Calculated properties

1. AlMnNa$_{2}$S$_{4}$ (I$\bar{4}$): DFT-r2SCAN average volume per atom 21.6 Å³/atom
2. Sn$_{4}$RuNi (I4/mcm): DFT-r2SCAN average volume per atom 19.4 Å³/atom